Cd2Si2As3N (C2, monoclinic) | LDA | calculated band gap Eg 0.0 eV
AuIrS2 (R-3m), on the lattice of AgIrS2 | PBEsol | calculated band gap Eg 0.9 eV
ZrIrPtNi (Pmmm, orthorhombic) | PBEsol+DMFT | calculated band gap Eg 0.0 eV
MgSeO4 (I-4), -1.5% biaxial strain in the (001) plane | MS0 | calculated band gap Eg 4.7 eV
Zn2HfO4 (Imma, orthorhombic) | HSE06 | calculated band gap Eg 3.9 eV
GdSbO4 (P2/c) | r2SCANh | calculated band gap Eg 4.0 eV
Y6TeO12 (R-3, rhombohedral) | PBEsol | calculated band gap Eg 2.9 eV
Ni3Sn-type Mn3Sn | r2SCAN+rVV10 | calculated band gap Eg 0.0 eV; vs expt.: band gap 0 eV (a metal, no gap)